{"compound": "Pd3Pt12Cu", "space_group": "#123", "method": "r2SCAN", "mean Bader effective charge Q_B of Pd [e]": 0.19, "mean Bader effective charge Q_B of Pt [e]": -0.09, "mean Bader effective charge Q_B of Cu [e]": 0.50}
{"compound": "Sc4Cu2AuZn", "space_group": "#166", "method": "r2SCAN", "resistivity × MFP, worst axis [×10⁻¹⁶ Ω m²]": 12.1}
{"compound": "NaCdPSe4", "space_group": "I-4", "method": "HSE06", "calculated E_gap [eV]": 3.0}
{"compound": "IrZn2", "space_group": "Pnma", "system": "193Ir Mössbauer spectrum", "method": "r2SCAN", "Ir isomer shift relative to Ir metal [mm/s]": -1.08}
{"compound": "Sr2Ga3Si2", "space_group": "C2/m", "method": "r2SCAN", "CIE L*": 76, "CIELAB a*": 0.00, "yellowness (b*)": -4, "chroma C*": 4}
{"compound": "BaMgZnSi2", "space_group": "#119", "method": "r2SCAN", "CIE L*": 76, "CIELAB a*": -2, "yellowness (b*)": -2, "chroma C*": 3}
{"compound": "YZrRh2", "space_group": "#123", "method": "r2SCAN", "mean Bader basin volume V_Bader of Y [Å^3]": 13.7, "mean Bader basin volume V_Bader of Zr [Å^3]": 14.4, "mean Bader basin volume V_Bader of Rh [Å^3]": 23.4}
{"compound": "C12H28Br12Cu6N4Pb", "space_group": "#148", "method": "r²SCAN+rVV10", "average electron effective mass [mₑ]": 1.20}
{"compound": "V2O3", "space_group": "#1", "method": "r²SCAN+U", "mean Bader basin volume V_Bader of V [Å^3]": 8.1, "mean Bader basin volume V_Bader of O [Å^3]": 11.9}
{"compound": "YRhZn4", "space_group": "#216", "method": "r2SCAN", "elastic stiffness C11 [GPa]": 210, "elastic stiffness C12 [GPa]": 74.7, "elastic stiffness C44 [GPa]": 61.6}
{"compound": "LaAgO2", "space_group": "P63/mmc", "method": "r2SCAN", "mean Bader effective charge Q_B of Ag [e]": 0.44, "mean Bader effective charge Q_B of La [e]": 2.13, "mean Bader effective charge Q_B of O [e]": -1.29}
{"compound": "V2WCr", "space_group": "P4/mmm", "method": "r2SCAN", "E_f [eV/atom]": 0.0}
{"compound": "Ba4FeRuO8", "space_group": "#65", "method": "r²SCAN+U", "total magnetic moment per atom [μ_B/atom]": 0.0}
{"compound": "Sc3RhO", "space_group": "I4/mcm", "method": "r2SCAN", "real permittivity ε′ at 633 nm": 5.2, "ε_2 at 633 nm": 10}
{"compound": "BeZrTe", "space_group": "#65", "method": "r²SCAN+rVV10", "DOS at E_F with SOC [per eV per atom]": 0.26}
{"compound": "Hf2IrGe2", "space_group": "#12", "method": "r2SCAN", "resistivity × MFP, worst axis [×10⁻¹⁶ Ω m²]": 38.8}